trigonal titanium indium nitride (Ti$_6$In$_2$N) (P$\bar{3}$m1, no. 164), (10$\bar{1}$1) slab, terminated by 2 Ti over In by r2SCAN -> sphere-integrated magnetisation of the outermost titanium atoms 0.74 μ_B
tetragonal intermetallic Zr$_2$Fe(101) slab (I4/mcm, no. 140), terminated by Zr over Fe by r2SCAN -> sphere-integrated magnetisation of the outermost iron atoms 2.41 μ_B
tetragonal Eu$_3$Bi$_2$S$_4$F$_4$(101) slab (I4/mmm, no. 139), terminated by F over Eu and S by r2SCAN+rVV10 -> sphere-integrated magnetisation of the outermost europium atoms 6.62 μ_B
C14 TaMn$_2$(10$\bar{1}$0) slab, terminated by Mn over 2 Ta by r2SCAN -> sphere-integrated magnetisation of the outermost manganese atoms 3.92 μ_B
epsilon-Fe$_2$N(10$\bar{1}$0) slab, terminated by a half-occupied layer of Fe$_2$N over Fe$_2$N and Fe$_2$N by r2SCAN -> sphere-integrated magnetisation of the outermost iron atoms 2.53 μ_B
orthorhombic vanadium oxide (V$_2$O$_3$) (Iba2, no. 45), (111) slab, terminated by 3 O over 2 O by r2SCAN+U -> sphere-integrated magnetisation of the outermost vanadium atoms 1.50 μ_B
rhombohedral gadolinium copper oxide (GdCuO$_2$) (R$\bar{3}$m, no. 166), (11$\bar{2}$0) slab, terminated by GdCuO$_2$ over GdCuO$_2$ by r2SCAN -> sphere-integrated magnetisation of the outermost gadolinium atoms 6.79 μ_B
Fe₂TmSi₂ (I4/mmm), (103) surface, outermost layer Fe, subsurface Si by r2SCAN (remark: 4f moments left out) -> sphere-integrated magnetisation of the outermost iron atoms 2.52 μ_B
monoclinic strontium calcium rhenium oxide (Sr$_2$CaReO$_6$) (P2$_1$/c, no. 14), (010) slab, terminated by O over O and Sr by r2SCAN -> sphere-integrated magnetisation of the outermost rhenium atoms 0.15 μ_B
trigonal ordered Ba$_{0.5}$Sr$_{0.5}$Fe$_2$O$_4$(0001) slab (P$\bar{3}$1m, no. 162), terminated by a half-occupied layer of Sr over 3 O by r2SCAN+U -> sphere-integrated magnetisation of the outermost iron atoms 3.62 μ_B
tetragonal intermetallic Co$_3$ZnGa$_2$(110) slab (P4/mmm, no. 123), terminated by Co$_3$ZnGa$_2$ over Co$_3$ZnGa$_2$ by r2SCAN -> sphere-integrated magnetisation of the outermost cobalt atoms 1.55 μ_B
RbAuUSe3 (Cmcm), (011) surface, ending in Au over Se by r2SCAN+rVV10 -> sphere-integrated magnetisation of the outermost uranium atoms 2.04 μ_B
monoclinic SrCaYRuO$_6$(010) slab (Pc, no. 7), terminated by O over O and Ca by r2SCAN -> sphere-integrated magnetisation of the outermost ruthenium atoms 1.37 μ_B
trigonal CsFe$_3$(SeO$_3$)$_2$F$_6$(10$\bar{1}$2) slab (P$\bar{3}$m1, no. 164), terminated by F over O by r2SCAN+U -> sphere-integrated magnetisation of the outermost iron atoms 3.92 μ_B
monoclinic zinc manganese sulfide (Zn$_4$MnS$_5$) (Cm, no. 8), (010) slab, terminated by Zn$_4$MnS$_5$ over Zn$_4$MnS$_5$ by r2SCAN -> sphere-integrated magnetisation of the outermost manganese atoms 4.15 μ_B
monoclinic lanthanum titanium vanadium oxide (La$_2$TiVO$_6$) (P2$_1$/c, no. 14), (10$\bar{1}$) slab, terminated by O over O and O by r2SCAN+U -> sphere-integrated magnetisation of the outermost vanadium atoms 2.01 μ_B